First-principles data

α-cristobalite SiO$_{2}$ (101) slab, OCH$_{3}$ coverage 4.9 nm⁻², etch step (*O)3Si(OCH3) + HF(g) + NH3(g) → (*O)2SiF(OCH3) + *OH + NH3(g) (HF breaking the Si-O back bond, with NH3 as the proton's relay), simulation cell of 1.63 nm² by rev-vdW-DF2//r2SCAN+rVV10 (remark: not checked against measurements; a better way to the gas may need less) → energy required to desorb the volatile reaction product 0.56 eV